First-principles data

We ran r²SCAN on Ti2MnNiRh2Al2 in P-4m2 and found that its nearest neighbours (Ti–Mn) is 2.55 Å, its nearest neighbours (Ti–Rh) is 2.55 Å, its nearest neighbours (Mn–Al) is 2.58 Å, its nearest neighbours (Rh–Al) is 2.58 Å and its nearest neighbours (Ni–Al) is 2.59 Å.
When Cu3P2Se8 in P-3m1 is calculated with r2SCAN+rVV10, the nearest neighbours (P–Se) is 2.13 Å and the nearest neighbours (Cu–Se) is 2.49 Å.
When AgPtTe4 in P2/m is calculated with r2SCAN+rVV10, the nearest neighbours (Pt–Te) is 2.69 Å and the nearest neighbours (Ag–Te) is 2.81 Å.
We ran r2SCAN+rVV10 on Rb3Tl4InI8 in R-3m and found that its nearest neighbours (Tl–I) is 3.49 Å, its nearest neighbours (In–I) is 3.53 Å and its nearest neighbours (Rb–I) is 3.59 Å.
When Tl2BaUCl8 in Pmmm is calculated with r2SCAN+rVV10, the nearest neighbours (U–Cl) is 2.70 Å, the nearest neighbours (Ba–Cl) is 3.09 Å and the nearest neighbours (Tl–Cl) is 3.10 Å.
We ran r²SCAN on Mg6Ag2Ga in Immm and found that its nearest neighbours (Mg–Ag) is 2.69 Å, its nearest neighbours (Ag–Ga) is 2.77 Å and its nearest neighbours (Mg–Ga) is 2.90 Å.
When Sr2CuIO6 in I4/m is calculated with r²SCAN, the nearest neighbours (I–O) is 1.93 Å, the nearest neighbours (Cu–O) is 2.08 Å and the nearest neighbours (Sr–O) is 2.63 Å.
When Sr3Pd6Ga2 in Im-3m is calculated with r²SCAN, the nearest neighbours (Pd–Ga) is 2.61 Å and the nearest neighbours (Sr–Pd) is 3.12 Å.
When Ca8CuGa2 in C2/m is calculated with r²SCAN, the nearest neighbours (Ca–Ga) is 3.04 Å and the nearest neighbours (Ca–Cu) is 3.14 Å.
When Co6CuP4 in P-6m2 is calculated with r²SCAN, the nearest neighbours (Co–P) is 2.14 Å and the nearest neighbours (Cu–P) is 2.62 Å.
We ran r²SCAN on VRhPt in Amm2 and found that its nearest neighbours (V–Rh) is 2.42 Å and its nearest neighbours (V–Pt) is 2.64 Å.
When Y2Co2Al in C2/c is calculated with r²SCAN, the nearest neighbours (Co–Co) is 2.27 Å, the nearest neighbours (Co–Al) is 2.54 Å and the nearest neighbours (Y–Co) is 2.87 Å.